Simulation summary

* GaScAl2O6 (R3): LDA hole effective mass m_h* harmonically averaged over directions 1.612 m₀
* trigonal GaB3N2P2 (#156): GLLB-SC hole effective mass m_h* harmonically averaged over directions 0.120 m₀
* TaNb5N6 (Cm): LDA (remark: doubtful: the gap is so narrow that the bands may be inverted) hole effective mass m_h* harmonically averaged over directions 0.827 m₀
* orthorhombic K2ZrO3 (#62), +6.75% shear, axes [001] and [010]: GLLB-SC hole effective mass m_h* harmonically averaged over directions 2.657 m₀
* monoclinic FeAsS (#14), biaxially strained by +1% in the (100) plane: PBEsol (remark: doubtful) hole effective mass m_h* harmonically averaged over directions 1.663 m₀
* monoclinic Ga5AlN6 (#8): PBEsol hole effective mass m_h* harmonically averaged over directions 0.469 m₀
* ordered MoS1.5Se0.5, two-dimensional crystal: PBEsol hole effective mass m_h* harmonically averaged over directions 0.597 m₀
* tetragonal ordered Hf0.5Zr0.5GeO4 (#82), biaxially strained by +2.25% in the (100) plane: PBEsol hole effective mass m_h* harmonically averaged over directions 1.257 m₀, energy difference ΔE with respect to the unstrained lattice 11.69 meV per atom, ⟨σ_∥⟩ (tension positive) 7.771 GPa
* orthorhombic Na5LiS6 (#38), biaxially strained by -2.25% in the (001) plane: r²SCAN hole effective mass m_h* harmonically averaged over directions 0.909 m₀, energy difference ΔE with respect to the unstrained lattice 4.512 meV per atom, ⟨σ_∥⟩ (tension positive) -1.561 GPa
* monoclinic Bi3V3N8 (#6): PBE hole effective mass m_h* harmonically averaged over directions 0.761 m₀
* tetragonal PbTiO3 (P4mm): PBE (remark: doubtful: it relaxed to a cell whose proportions differ from the given one's by over 8%) hole effective mass m_h* harmonically averaged over directions 0.586 m₀
* Ga4PAs2Sb (Pm): mBJ hole effective mass m_h* harmonically averaged over directions 0.164 m₀